Simulation summary

At the r2SCAN meta-GGA level, Sc9Ta3Mo8Ge4Si12 (Pm) shows a bulk modulus of 163 GPa. At the r2SCAN+U level, MgTiV2O8 (#2) shows a static dielectric constant of 28. At the r2SCAN meta-GGA level, Ag2AlO2 (R-3m) shows a volume of 12 Å³ per atom. At the r2SCAN+U level, Ba8Fe7GaSi4O28 (110) (#1) shows a surface energy of 0.8 J/m². According to HSE06+D3, ordered Ge3Sb1.5As0.5 (#6) (temperature: 300) has a lattice thermal conductivity along c at 300 K by the Boltzmann equation in HSE06 of 2.56 W/(m K). At the r2SCAN meta-GGA level, Y5ZnSe4 (110) (#87) shows a work function of 2.8 eV. At the HSE06 hybrid DFT level, CaAcSb2 (#194) shows a calculated band gap of 0.5 eV. According to r2SCAN meta-GGA, LaGaN2 (#129) has a density of 7.09 g/cm³, an energy above competing phases of 154 meV/atom, a cohesive energy of 5.04 eV/atom and a states at Fermi level of 0.07 per eV per atom. According to Boltzmann equation in r2SCAN, tetragonal lead titanate has a share of the lattice thermal conductivity that is tunnelling between modes at 300 K by the Boltzmann equation in r2SCAN of 6.50 %, a ratio of the best direction's lattice thermal conductivity to the worst's at 300 K by the Boltzmann equation in r2SCAN of 1.81, a lattice thermal conductivity in its worst direction at 300 K by the Boltzmann equation in r2SCAN of 3.69 W/(m K), a mean width of the phonons, as a share of their frequency, at 300 K by the Boltzmann equation in r2SCAN of 3.49 % and a mean lattice thermal conductivity in r2SCAN at 300 K of 5.7 W/(m K). When it is measured, the thermal conductivity is 2 W/(m K) (single crystal). At the r2SCAN+U level, Ti2VO4 (#43) shows a shear modulus of 86 GPa and a Young's modulus of 221 GPa. According to r2SCAN meta-GGA, BiHfTi2O8 (#111) has a net magnetic moment of 0.0 μB per atom. At the GGA-PBEsol level, BaScGe2 (#63) shows a bulk modulus of 50 GPa.